First-principles data

monoclinic Tl2ZnI2Cl2 (space group P21, no. 4) was studied in PBE0 (remark: doubtful: it includes the strain energy of another functional's geometry), where its energy relative to the composition-weighted average of Tl2ZnI4 and Tl2ZnCl4 in their P21 forms equals 4.685 meV atom⁻¹.